## ordered YSc0.5In0.5N2 (Cm)
r2SCAN meta-GGA results
ΔH_f: -1.5 eV atom⁻¹

## C2 Hf1 N2 Nb3 (P-6m2)
GGA-PBE results
ΔH_f: -1.0 eV atom⁻¹

## Co2InAsO6 (R3)
PBE+U results
ΔH_f: -1.6 eV atom⁻¹

## Ge1 Ni1 Pt1 Si1 (Pmn21)
PET-OMat-S (machine-learned potential) results
ΔH_f: -0.4 eV atom⁻¹